First-principles data

rhombohedral ordered Hg₀.₈Zn₀.₂Te (R3m, No. 160), (112̄0) slab, 9.1 Å thick film by r2SCAN meta-GGA => electron affinity χ 4.1 eV
rhombohedral Sb₂SeTe₂ (R3m, No. 160), two-dimensional crystal, N = 2 layers by PBE+D3(BJ) (remark: doubtful) => electron affinity χ 4.9 eV
rock-salt CaO, (110) slab, 13.7 Å thick film by DFT (PBE) => electron affinity χ 1.4 eV [lab value: CaO (Fm-3m): electron affinity = 0.8 eV (approximate)]
monoclinic HfPt₂Se₆ (C2/m, No. 12), two-dimensional crystal, 1L by HSE06@PBE => electron affinity χ 4.3 eV
Zr₂S₂TeSe, two-dimensional crystal by r2SCAN meta-GGA (remark: doubtful) => electron affinity χ 5.0 eV
rhombohedral BiSbSeTe₂ (R3m, No. 160), two-dimensional crystal, 1L by DFT-LDA (remark: doubtful) => electron affinity χ 4.2 eV
monoclinic ordered Ga₀.₂Al₀.₈As (Cm, No. 8), (010) slab, 4.0 Å thick film by DFT (PBE) => electron affinity χ 3.7 eV
rhombohedral ordered In₀.₅Ga₀.₅N (R3̄m, No. 166), (010) slab, 9.5 Å thick film by r2SCAN meta-GGA => electron affinity χ 4.8 eV
orthorhombic MoSSe (Pnma, No. 62), two-dimensional crystal, 1L by HSE06@PBE => electron affinity χ 3.6 eV
KCaCO3F (P-6m2), (11-20) surface, 12.9 Å film by vdW-DF-cx => electron affinity χ 1.3 eV
monoclinic In₂Sb₂S₃Te₃ (Cm, No. 8), two-dimensional crystal, 1L by PBE0@PBE (remark: doubtful) => electron affinity χ 4.4 eV
rock-salt SnTe (Fm-3m), (001) surface, 6.3 Å film by DFT (PBE) => electron affinity χ 3.3 eV [lab value: SnTe (cubic, Fm-3m): electron affinity = 4.5 eV (298 K)]
MoTe₂, neutral missing molybdenum atom in a sheet, 36 atoms/cell by HSE06 hybrid DFT (remark: doubtful) => electron affinity χ 4.4 eV
2H-GaSb, (101̄0) slab, 7.5 Å thick film by DFT-LDA => electron affinity χ 4.1 eV [lab value: GaSb (F-43m): electron affinity = 4.1 eV]
monoclinic ordered GaTe₀.₂₅Se₀.₇₅ (Cm, No. 8), two-dimensional crystal, N = 2 layers by DFT-LDA => electron affinity χ 4.2 eV
Cr2Se2Te (R3m), sheet, 1 layer by DFT-LDA (remark: doubtful) => electron affinity χ 5.3 eV
monoclinic ordered Hf₀.₅Zr₀.₅S₂ (P2/m, No. 10), two-dimensional crystal, 1L by PBE+D3(BJ) => electron affinity χ 5.3 eV
rhombohedral B₄N₃P (R3̄m, No. 166), two-dimensional crystal, N = 5 layers by r2SCAN+D3(BJ) (remark: doubtful) => electron affinity χ 2.9 eV
AlAs, slab cut parallel to the (110) plane, approx. thickness 10 Å, Sb instead of the outermost As by HSE06+D3(BJ) => electron affinity χ 4.3 eV
monoclinic InGaO₃, (001) slab, 11.8 Å thick film by DFT (PBEsol) => electron affinity χ 5.9 eV
AgTaO3 (R-3c), (11-20) surface, 8.2 Å film by DFT (PBEsol) => electron affinity χ 4.1 eV
zinc-blende GaAs (F-43m), (110) surface, 16.1 Å film by PBE+D3(BJ) => electron affinity χ 4.0 eV [lab value: electron affinity = 4.07 eV (single crystal, (110) face, photoelectric threshold minus gap)]
BN, two-dimensional crystal by PBE+D3 => electron affinity χ 1.2 eV
ScCu3In2O6 (C2/m), (010) surface, 4.9 Å film by DFT (PBEsol) => electron affinity χ 3.9 eV